| Formula | Space group | Case | Method | Largest principal static electronic refractive index n(0) | Wemple–DiDomenico oscillator energy [eV] |
|---|---|---|---|---|---|
| SnSrRb$_{2}$Te$_{4}$ | I-42m | - | r²SCAN with the gap of HSE06, with independent particles | 2.46 | 4.6 |
| In$_{2}$PbO$_{5}$ | Cmcm | - | r²SCAN with the gap of HSE06, with independent particles | 2.17 | 5.4 |
| In$_{2}$ZnAg$_{2}$S$_{5}$ | C222$_{1}$ | - | r²SCAN with the gap of HSE06, with independent particles | 2.45 | 4.9 |
| Ti$_{3}$ZrSr$_{4}$O$_{12}$ | I4mm | gap: own | r²SCAN, with independent particles | 2.26 | 6.2 |